| compound | system | functional | remark | result |
|---|---|---|---|---|
| interstitial H near the interface of GeO2 on Ge(001) | 1.7 Å into the amorphous GeO2 from interface 1, bonded to 1 O at charge +1, bonded to 1 H at charge -1 | HSE06 hybrid DFT | one site in one model; its rebonding leaves an atom further out short of a bond; the defect moves or rebonds away from this site; its depth differs with its charge; this method missed its lab check | E(+1/-1) − EV, with EV of Ge 0.45 eV; separation of the Ge conduction-band bottom from the +1/-1 charge-state transition level, E_CBM − ε 0.22 eV; ε(+1/-1) − E_VBM, a-GeO₂ 3.95 eV; (+1/-1) charge transition level below the CBM of amorphous GeO₂ 1.24 eV |
| germanium dangling bond with two Ge neighbors and one O neighbor, near the interface between Ge(001) and Al₂O₃ | d = 0.2 Å into Ge, interface 2: lower Ge(001)/Al₂O₃ | HISS | one site in one model; a metastable level in HSE06; the same calculation in HSE06 failed its lab check on Si and SiC | E(+1/0) − EV, with EV of Ge 0.50 eV; E(0/-1) − EV, with EV of Ge 0.44 eV |